HSE run on Ga2IBr4Cl3 (space group P2) finished: calculated band gap = 2.97 eV
r²SCAN run on trigonal Bi2AuPd (space group P-3m1) finished: volume = 24.3 Å³/atom
HSE run on Ca2C (space group Pnma) finished: calculated least direct gap = 1.61 eV
r²SCAN run on trigonal Al3CuNi (space group P3m1) finished: density = 4.82 g/cm³, energy above competing phases = -10 meV/atom, cohesive energy = 4.32 eV/atom, states at Fermi level = 0.19 per eV per atom
optB86b-vdW run on orthorhombic NO2Cl (nitryl chloride) (space group Pmmn) finished: magnetic moment = 0.00 μB/atom
GGA-PBEsol run on tetragonal Al2Zn2Ca (space group I4/mmm) finished: phonon-limited resistivity at 300 K along the best direction = 7.74 μΩ cm, ratio of the highest to the lowest resistivity by direction = 1.26, phonon-limited resistivity at 77 K by Ziman's formula = 1.12 μΩ cm, rise of the phonon-limited resistivity with temperature at 300 K = 0.38 % per K, Drude lifetime of the electrons at 300 K = 14.8 fs, plasma energy in PBEsol = 6.31 eV
r²SCAN run on orthorhombic Ni2BaSi2 (space group Cmcm) finished: density = 5.23 g/cm³, energy above competing phases = -36 meV/atom, cohesive energy = 4.73 eV/atom, states at Fermi level = 0.31 per eV per atom
r2SCAN+rVV10 run on triclinic PdSeIBr (space group P-1) finished: electron effective mass = 0.70 m_e
r²SCAN run on CaCo2PtO6 (space group Cmcm) finished: volume = 11.9 Å³/atom
r2SCAN+rVV10 run on rhombohedral Sn2AuP (space group R-3m) finished: formation energy = -0.09 eV/atom
GGA-PBEsol run on hexagonal NiLaAs (space group P6_3/mmc) finished: formation energy = -1.08 eV/atom
derived from a sum over the Fermi surface (r2SCAN on LDA's structure, without spin-orbit coupling) run on monoclinic Ac2La4B2N7 (space group C2/m) finished: ratio of the highest to the middle plasma frequency = 2.9